third transition state in the aqueous cleavage of the Si-N bond of Si(NHSiH3)(OSiH3)(OH)-NHSiH3 (a cluster model of silicon oxynitride) by OH⁻, 3 further explicit waters, etchant at 1 mol/L, associative path; at this point: Si-N breaks / ωB97M-V/SMD//B3LYP-D4 / WBI(Si–N_leaving) 0.20 / intrinsic atomic orbital partial charge on the central silicon atom 1.82 e / IAO atomic charge on the departing N atom -0.97 e